Computed values

formula	space group	system	theory	remark	result
Cl occupying the oxygen site in a-InGaZnO4	-	threefold O site in the pristine host, with Ga at 1.83 Å and Zn at 1.93 and 1.96 Å	HISS	a learned potential made the glass; not checked against measurements; one site in one model; includes a lasting rearrangement of the glass	reaction energy for filling the oxygen vacancy with ½Cl2 (charge state 0 → +1, Fermi level at the CBM, negative if favorable) -3.08 eV; reaction energy for filling the oxygen vacancy with ½Cl2 (charge state +2 → +1, Fermi level at the CBM, negative if favorable) -3.18 eV
gas-phase conversion of WBr5 to W(CH3CH2O)Br4 via protonolysis by CH3CH2OH with release of HBr	-	-	PW6B95-D3(BJ)//ωB97X-D3(BJ)	the same calculation in ωB97M-V missed its lab check on activation energies; strong spin-orbit coupling is left out	enthalpy of activation at 298 K (doublet pathway, from separated reactants) -5.9 kJ mol⁻¹
alpha-germanium	-	N_Ge–Ga_Ge center, at the measured lattice, charge 0, atom: Ga with 1 N at 2.18 Å and 3 Ge at 2.48 to 2.49 Å, part of the defect	r2SCAN	-	net Bader charge on Ga in the ground state 0.61 e
cleavage of the Si–Si bond in the Si cluster model Si(OH)3-SiH2SiH3 by HF in water	-	associative pathway, 3 additional explicit waters, etchant concentration 1 mol/L	DLPNO-CCSD(T)/CBS//B3LYP-D4 plus ωB97M-V/SMD solvation	this method missed its lab check; the change with temperature is unreliable	log10 of the per-bond transition state theory rate in s⁻¹ at 80 °C in 1 M etchant 0.2
amorphous In-Ga-Zn oxide (In:Ga:Zn = 5:1:3)	-	O atom (bonded to 1 In and 3 Zn; 2.97 Å from the defect) at an O vacancy holding one H (charge +1; as H on metal; the missing O was bonded to 2 In and 2 Zn; nearest metals Zn at 1.8 Å, In at 2.2 Å, In at 2.2 Å, Zn at 2.9 Å and Zn at 3.5 Å)	r2SCAN	not checked against measurements; a learned potential made the glass; without the cell's charged background, about 0.2 eV higher per unit of positive charge; with the core hole its sign may differ	initial-state O 1s binding energy relative to the average for oxygen in the defect-free film -0.05 eV; initial-state chemical shift of the O 1s XPS binding energy from the same atom's defect-free value 0.11 eV
diffusion of the interstitial H along the (112)[1-10] symmetric tilt grain boundary in θ-CuAl2	-	-	PBEsol	not checked against measurements	migration activation energy Ea,m parallel to [1-10] 0.59 eV; migration activation energy Ea,m parallel to [11-1] 0.52 eV; lowest activation energy for migration along the boundary minus that in the bulk 0.52 eV; migration barrier in the easiest direction minus the bulk's, plus the segregation energy 0.43 eV
bare Mo(110)	-	band of the symmetric Si-F stretch of F bonded to Mo and Si (one mode per cell) at the reacting site before the step F* + SiF3* → SiF4 (earlier: SiF4 dissociates at its bond to F), 1.1 nm² cell	r²SCAN+rVV10	-	average bond length for the stretching mode 1.669 angstrom; Cartesian harmonic force constant k coupling the two atoms along their bond 16.9 eV/Å²
α-cristobalite SiO2(101) with 4.9 single silanols per nm²	-	band of the antisymmetric Si-O stretch of O bonded to two Si (one mode per cell) at the reacting site before the step O-SiMe3* + GaMe3 → O-GaMe2* + SiMe4 (earlier: SiMe3(NMe2) binds at O-H and loses NMe2 as HNMe2), 1.6 nm² cell	PBEsol	not checked against measurements	absolute IR intensity A per cell (E-field perpendicular to the surface) 310 km/mol
monoclinic ZrO2	P21/c	Cl on O's site next to F on O's site, charge -1, spin 1/2, on the O site with 3 Zr at a mean 2.09 Å and the O site with 3 Zr at a mean 2.09 Å, about C1 symmetry, nucleus: O with 4 Zr at 2.15 to 2.26 Å, 3.81 Å from the atom with the most spin	r²SCAN on HSE06 geometries	this charge is never the stable one	CQ(¹⁷O) -0.49 MHz; Voronoi spin population of the atom 0.035 electrons
gas-phase ligand exchange between SiF2(CH3)2 and Al(CH3)3 to form SiF(CH3)3 and Al(CH3)2F	-	-	r²SCAN-D4//ωB97X-D3(BJ)	not checked against measurements	molar reaction enthalpy ΔrH at T = 298 K -41.1 kJ mol⁻¹
amorphous oxide of In and Ga in the atomic ratio 1:2	-	O atom (bonded to 1 In and 2 Ga; 3.50 Å from the defect) at interstitial H (charge +1; as a hydroxyl; nearest metals Ga at 2.5 Å, In at 2.9 Å, In at 2.9 Å, Ga at 3.0 Å and Ga at 3.2 Å)	HSE06 on r²SCAN geometries	such values missed their lab check; a learned potential made the glass; the structure isn't a minimum in HSE06	¹⁷O NMR quadrupolar coupling parameter C_Q 5.05 MHz
V_O near an interface of Hf0.5Zr0.5O2/SiO2/Si(001)	-	lower Si(001) face, interface 4 with a-SiO2, site 2.6 Å into the SiO2, bonded to 2 Si	TASK	one site in one model; one charge is only metastable; includes a wider rearrangement of the stack; not converged with the cell's size; the same calculation in HSE06 missed its lab check	(+1/0) charge transition level above the Si VBM -0.58 eV
titanium monosilicide (TiSi)	No. 62	Ag diffusing by the vacancy mechanism, substituting for Ti, with an Ti vacancy partner, cell setting b < c < a	r2SCAN	not checked against measurements; activation energies built on it missed their lab check	energy barrier for migration parallel to [010] 3.27 eV; upper bound on the 3D migration barrier 3.72 eV; peak energy of the highest impurity–vacancy exchange step, measured from the most strongly bound impurity–vacancy pair 1.95 eV
the gas-phase protolysis Rh(MeCp)(chd) + HBr → Rh(chd)Br + MeCpH	-	MeCpH: 1-methylcyclopentadiene, chd: 1,3-cyclohexadiene	transition-state theory with Eckart tunneling on ωB97M-V//ωB97X-D3(BJ)	this method missed its lab check on rates; a lower saddle may exist	log10 of the bimolecular rate constant in cm³/(molecule·s) at 100 °C (high-pressure limit) -23.6; log10 of the bimolecular rate constant in cm³/(molecule·s) at 200 °C (high-pressure limit) -21.6; log10 of the bimolecular rate constant in cm³/(molecule·s) at 300 °C (high-pressure limit) -20.2; log10 of the bimolecular rate constant in cm³/(molecule·s) at 400 °C (high-pressure limit) -19.2
β-gallium(III) oxide	No. 12	Vac_Ga–Hf_Ga center, 4-fold O-coordinated Ga site (mean distance 1.84 Å) and 4-fold O-coordinated Ga site (mean distance 1.84 Å), total magnetic moment 1 μB for q = -1 and 0 μB for q = -2, metastable configuration for q = -1	HISS	it has rearranged away from the named sites; one charge is never the lowest (negative U); such values missed their lab check	FWHM at 0 K of the luminescence from electron capture by a centre of charge -1 0.61 eV
non-crystalline GeSe2	-	one CO molecule, at the migration bottleneck of one glass model, centred 1.98 Å from the nearest atom before gas insertion, tightest contact 2.93 Å from guest O to host Se	r²SCAN+rVV10	a learned potential made the glass	hop distance over the barrier 6.3 angstrom; largest net atomic displacement in the glass network on barrier crossing 0.8 angstrom; single-hop migration barrier from the shallower site (coarser settings) 0.18 eV; Em of that single hop from its lower-energy site (coarser settings) 0.75 eV
conversion of SiF3(CH2CH3) and HF to CH3(CH3) and SiF4 in an aqueous medium	-	undissociated solutes at 1 mol L⁻¹ in pure water, no explicit solvent molecules	LC-ωPBE-D3(BJ)/SMD//B3LYP-D4	checked against only a few measurements; the continuum hydrates HF too weakly	Gibbs free energy change for the reaction at 25 °C -93.6 kJ mol⁻¹
amorphous 1:3:6 indium-gallium-zinc oxide	-	Zn atom (bonded to 4 O at 1.96 to 2.07 Å) (the lower in coupling of 2 such), no defects, quench #8	r2SCAN	such values missed their lab check; a learned potential made the glass	nuclear quadrupole coupling constant C_Q of ⁶⁷Zn -15.1 MHz; EFG tensor asymmetry 0.80
bond scission in N(CH3)2* yielding CH3NCH2* + H* on Si-terminated TaSi2(10-12) after adsorption of an additional 11.8 Si atoms nm⁻²	-	lateral cell area: 1.53 nm²	rev-vdW-DF2	-	stretched C-H bond length in the TS geometry (bond breaking) 1.88 angstrom; magnitude of the imaginary frequency at the transition state in the rigid-slab approximation 366 cm^-1; net charge on the adsorbate at the saddle point (Bader partitioning) -0.84 e; zero-point energy correction to the forward activation energy -0.16 eV
wurtzite AlN	P63mc	O on N's site next to Zr on Al's site, charge -1, spin 1/2, about Cs symmetry, nucleus: Al with 4 N at 1.87 to 1.89 Å, 2.95 Å from the atom with the most spin, mean of 2 alike	HSE06	-	Voronoi spin population of the atom 0.030 electrons; s contribution to the site's PAW-sphere spin magnetisation 0.001 electrons; net p-electron spin within the atom's projector augmented-wave sphere 0.001 electrons; d-projected spin magnetization within the atom's PAW sphere 0.006 electrons
transition state 2 of the aqueous-phase Ga(OH)2(H2O)-PH2 + HF reaction (Ga–P scission, cluster model of GaP)	-	3 further explicit waters, etchant at 1 mol/L, direct path with no adduct; at this point: Ga-F forms, Ga-P breaks and H transfer	ωB97M-V/SMD//B3LYP-D4	-	Wiberg bond index of the Ga–P bond to the leaving group 0.55; q_IAO(central Ga) 1.18 e; net atomic charge of the leaving P from IAO population analysis 0.27 e; Wiberg index of the developing Ga···F bond 0.16
reaction Co(tmeda)Cl2* → Co(CH3N(CH3)CH2CHN(CH3)CH3)Cl2* + H* on Si-terminated CoSi2(111) precovered with 8.1 Cl per nm²	-	1.49 nm² cell, tmeda: tetramethylethylenediamine	harmonic transition-state theory on r²SCAN+rVV10//rev-vdW-DF2	the same calculation in rev-vdW-DF2 missed its lab check on clean surfaces' barriers; the barrier may be far too high, as the path may not begin at the reactant's lowest pose; the surface itself rearranges; may be too fast, as any rise to the separated fragments isn't counted	log10 of the reactive sticking coefficient at 300 °C, neglecting site blocking by the layer -18.5
rhodium aluminide (RhAl)	No. 221	point defect Sc_Al, chemical potentials bounded by the elemental phases or spontaneous vacancy formation, competing compounds not considered	r2SCAN	not checked against measurements	solution energy of Sc under Rh-rich conditions, relative to bulk Sc -2.03 eV; solution energy of Sc under Al-rich conditions, relative to bulk Sc -0.24 eV
interstitial boron impurity just beneath the (110) face of copper	-	B areal density 1.8 nm⁻², energetically preferred site between 2.15 and 4.3 Å deep	rev-vdW-DF2	-	max. host atom displacement 0.23 angstrom; lattice distortion energy of the host 0.59 eV